Computed values

According to DFT (r2SCAN), FeNiSnO₄ in #74 (remark: doubtful: the average over energy may be far from the value at the Fermi level itself, and can even change the other way) has a DOS within ~0.4 eV of E$_F$ of 0.180 states/eV per atom.